Calculated properties

At the DFT-PBEsol level, SrMnF$_6$ in R$\bar{3}$m, #166 shows a formation enthalpy of -3.0 eV/atom.
According to LDA+U, BaCrP$_2$O$_7$ in P$\bar{1}$, #2 has a largest single-site spin moment (m$_{max}$) of 3.781 μB.